Calculated properties

compound & space group & case & theory & remark & result \\
\hline
Sr2CaPbSe4 & P2/m & - & DFT (PBEsol) & doubtful & conduction-band effective mass 0.42 mₑ \\
NbWMo2 & Immm & (010) surface plane, 9.0 Å slab & r2SCAN+rVV10 & - & DOS within ~0.2 eV of E_F 0.668 states/eV per atom \\
Sr7TaO8 & I4/mmm & pair in the far arrangement & hybrid DFT (HSE06) & doubtful: differences from other cells or methods may come from unequal k-meshes, smearings or other settings & net magnetic moment of the simulation cell (spin only) 2 Bohr magnetons; maximum site-projected spin moment 0.755 Bohr magnetons \\
La8Al2Ge & C2/m & (100) surface plane, 8.8 Å slab & rMS-RPBEl & doubtful: it includes the strain energy of another functional's geometry & specific surface energy 0.9 J m⁻² \\
marcasite-type NiSe2 & Pnnm & (100) surface, 4.8 Å film & MACE-MPA-0 (machine-learned potential) & - & specific surface energy 0.7 J m⁻² \\
LaHfGe3 & P63/mmc & - & DFT (PBEsol) & - & ΔH_f -0.7 eV/atom \\
Si7C4Ge3 & P1 & B substituting for C (site 1 of 4), 1 in 8 & DFT (PBEsol) & - & length of lattice vector a 3.268 Å; unit cell dimension b 4.887 Å; lattice constant c 12.71 Å; mean dopant-site bond length (CN = 4) 1.965 Å; per-atom volume change ΔV/V_0 1.204 % \\
ZrAu2Ga & - & (110) thin film, ≈9 Å thick, Au → Cu substitution at the outermost Au sites & DFT (PBEsol) & - & mean nearest-neighbour (NN) spacing 2.695 Å; distance between the outermost atomic planes 7.063 Å; substituent–host nearest-neighbor distance in the film 2.596 Å \\